Simulation summary

Q: What does DFT-r2SCAN give for KAg3Br4 [Pm-3m, cubic] (remark: doubtful: it includes the strain energy of another functional's geometry)?
A: The ΔH_mix relative to AgBr (Fm-3m) and KBr (Fm-3m) is 69.33 meV/atom.

Q: What does DFT (LDA) give for K3AgBr4 [Pm-3m] (remark: doubtful: it includes the strain energy of another functional's geometry)?
A: The ΔH_mix relative to AgBr (Fm-3m) and KBr (Fm-3m) is 76.64 meV/atom.